Simulation summary

Q: What does r2SCAN give for a (10-11)-oriented surface of Cu₂BaSi in R-3m (outermost layer a half layer of Si, subsurface Cu)?
A: The outward relaxation of surface Si atoms relative to the slab center is -0.34 Å.

Task: estimate the r2SCAN+rVV10 with HSE06 band edges result for Mg on Tb's site in Cs3Tb2DyS6 in C2/m.
Answer: 300 K emission peak width (FWHM) for capture of a CBM electron by the 0 charge state 0.50 eV

Q: What does r2SCAN+rVV10 give for a (1 1 1)-oriented surface of rock-salt manganese(II) telluride (outermost layer a half layer of Mn, subsurface Te)?
A: The surface energy per unit area is 0.50 J/m^2.

Task: estimate the HSE06 result for a (01-15)-oriented surface of CuGdO₂ in R-3m (outermost layer a half layer of Cu, subsurface GdO₂, from the bulk band edges).
Answer: EA 1.21 eV

Q: What does HSE06 give for a (1 1 0)-oriented surface of SnBeAsP in I2₁2₁2₁ (outermost layer P, subsurface BeSn, from the bulk band edges)?
A: The EA is 3.97 eV.

Q: What does r2SCAN give for a (1 0 0)-oriented surface of cubic rubidium cadmium trifluoride in Pm-3m (outermost layer a half layer of RbF, subsurface CdF₂, from the bulk band edges)?
A: The EA is 2.35 eV.

Q: What does HSE06 give for an aluminum–aluminum defect pair (Al_Si–Al_Si) in zircon-type hafnium orthosilicate (remark: the host may rearrange around Al_Si–Al_Si(+2))?
A: The total spin moment for q = +2 is 2 μ_B.

Q: What does r2SCAN with HSE06 band edges give for a scandium-on-bismuth antisite defect in ScBiSr₂O₆ in P2₁/c (defect formation energy minimized over growth conditions)?
A: The ΔEf(q = 0) with the Fermi energy at the VBM is 2.36 eV, the ΔEf(q = -1) with the Fermi energy at the VBM is 3.41 eV and the ΔEf(q = -2) with the Fermi energy at the VBM is 4.74 eV.

Task: estimate the r2SCAN+rVV10 with HSE06 band edges result for the potassium self-interstitial in BeK₄P₂ in R-3m (defect formation energy minimized over growth conditions).
Answer: midgap formation energy -0.31 eV

Q: What does HSE06 give for a (0 0 1)-oriented surface of V₃AlO₉ in C2/c (outermost layer a half layer of AlO, subsurface O, from the bulk band edges)?
A: The EA is 5.16 eV.

Q: What does r2SCAN+rVV10 give for a (1 3 0)-oriented surface of ZnDyCsSe₃ in Cmcm (outermost layer Zn, subsurface Cs, from the bulk band edges) (remark: 4f levels left out)?
A: The EA is 2.44 eV.

Q: What does r2SCAN with HSE06 band edges give for antimony-site nitrogen in half-Heusler PtTbSb (defect formation energy minimized over growth conditions)?
A: The ΔEf(q = +1) with the Fermi energy at the VBM is 5.24 eV, the ΔEf(q = 0) with the Fermi energy at the VBM is 4.29 eV, the ΔEf(q = -1) with the Fermi energy at the VBM is 4.53 eV, the ΔEf(q = -3) with the Fermi energy at the VBM is 6.36 eV and the ΔEf(q = -4) with the Fermi energy at the VBM is 7.58 eV.

Task: estimate the r2SCAN result for a (0 0 1)-oriented surface of VTaO₅ in P4/n (outermost layer O (out of 5 O), subsurface Ta, 4 O (out of 5 O) and 2 V).
Answer: outward relaxation of surface O atoms relative to the slab center 0.17 Å

Q: What does r2SCAN with HSE06 band edges give for a silicon-on-lithium antisite defect in La₅Li₅Si₄N₁₂ in P-4b2 (Wyckoff position 2c at (0, 0.5, 0)) (remark: further charges may be stable)?
A: The (+1/+3) thermodynamic transition level above the valence band edge is 2.92 eV and the (+1/+3) thermodynamic transition level below the conduction band edge is 0.62 eV.

Task: estimate the HSE06 result for a (0 1 0)-oriented surface of Mo₃KCsO₁₀ in P-1 (outermost layer K, subsurface O, from the bulk band edges).
Answer: ionization potential 7.20 eV

Q: What does r2SCAN+rVV10 with HSE06 band edges give for a selenium-on-sulfur antisite defect in 2H-molybdenum sulfide selenide (defect formation energy minimized over growth conditions)?
A: The ΔEf(q = 0) with the Fermi energy at the VBM is -0.03 eV.

Task: estimate the HSE06 result for a vacancy–vacancy defect pair (V_O–V_O) in sinoite (disilicon dinitride oxide).
Answer: (0/+2) thermodynamic transition level above the valence band edge 1.29 eV, (0/+2) thermodynamic transition level below the conduction band edge 5.32 eV, (−1/0) thermodynamic transition level above the valence band edge 5.21 eV, (−1/0) thermodynamic transition level below the conduction band edge 1.39 eV, (−2/−1) thermodynamic transition level above the valence band edge 5.92 eV and (−2/−1) thermodynamic transition level below the conduction band edge 0.68 eV

Q: What does r2SCAN with HSE06 band edges give for a copper-site vacancy in GaZnCuSe₃ in Cm (defect formation energy minimized over growth conditions)?
A: The midgap formation energy is -0.07 eV.

Q: What does r2SCAN give for a (1 0 1)-oriented surface of Pt₄Co in I4/mmm (outermost layer a half layer of Co, subsurface Pt)?
A: The surface energy per unit area is 1.94 J/m^2.

Q: What does r2SCAN give for platinum diffusing interstitially in corundum aluminum oxide (2+ charge state, unpaired electrons: 2) (remark: If the spin changes on the way, to 0 unpaired electrons, the barrier in r2SCAN could be as low as 1.50 eV; If the spin changes on the way, to 0 unpaired electrons, the barrier in HSE06 could be as low as 1.47 eV; this method missed its lab check)?
A: The migration barrier in all three dimensions is 2.58 eV.

Task: estimate the HSE06 result for tantalum-site gallium in B-tantala (remark: further charges may be stable).
Answer: (−1/0) thermodynamic transition level above the valence band edge 1.10 eV, (−1/0) thermodynamic transition level below the conduction band edge 3.60 eV, (−2/−1) thermodynamic transition level above the valence band edge 1.28 eV and (−2/−1) thermodynamic transition level below the conduction band edge 3.42 eV

Q: What does HSE06 give for a (1 1 0)-oriented surface of SnGe₂O₆ in C2/c (outermost layer O, subsurface O and Sn, from the bulk band edges)?
A: The EA is 4.60 eV.

Q: What does HSE06 give for a (1 0 0)-oriented surface of perovskite gadolinium orthogallate (outermost layer 2 O, subsurface Gd, from the bulk band edges)?
A: The ionization potential is 7.70 eV.

Task: estimate the r2SCAN result for a carbon–cobalt defect pair (C_Si–Coᵢ) in diamond cubic silicon in Fd-3m.
Answer: (0/+1) thermodynamic transition level above the valence band edge -0.04 eV